DFT results

Formula  Symmetry  Functional  Theoretical minimum direct energy gap [eV]
ZrS2I2  P-1  HSE06+D3  2.192